When L12 Ni3Sn is calculated with HSE03, the density of states within about 0.4 eV of the Fermi level is 0.552 states/eV per atom. We ran HSEsol on Co8Mn3AlGa4 (No. 221) and found that its density of states within about 0.4 eV of the Fermi level is 0.506 states/eV per atom, its spin polarisation near the Fermi level is -50.41 % and its largest spin moment on one atom is 3.620 μB. We ran DFT-PBEsol on v_N^0 (site 3 of 3) in ordered Hf0.5Zr1.5N (No. 65) (cell size N_atoms = 24) and found that its density of states within about 0.4 eV of the Fermi level is 0.603 states/eV per atom. When HgCu2SbS4 (No. 42) is calculated with DFT (LDA), the density of states within about 0.4 eV of the Fermi level is 0.325 states/eV per atom.